Calculations on EuRu2As2 (space group I4/mmm, #139) with r2SCAN yield a density of 8.90 g/cm³, an energy above competing phases of -103 meV/atom, a cohesive energy of 4.89 eV/atom and a states at Fermi level of 0.45 per eV per atom.
With r2SCAN, we obtain for MnGa4O8 (space group C2/m) a density of 5.44 g/cm³, an energy above competing phases of 8 meV/atom and a cohesive energy of 4.93 eV/atom.
With r²SCAN+rVV10, we obtain for Ba2W2N5 (space group C2/m, #12) a density of 7.90 g/cm³, an energy above competing phases of -35 meV/atom, a cohesive energy of 5.99 eV/atom and a states at Fermi level of 0.12 per eV per atom.
With r2SCAN, we obtain for NiGa5 (space group I4/mcm) a density of 7.15 g/cm³, an energy above competing phases of 35 meV/atom, a cohesive energy of 3.29 eV/atom and a states at Fermi level of 0.21 per eV per atom.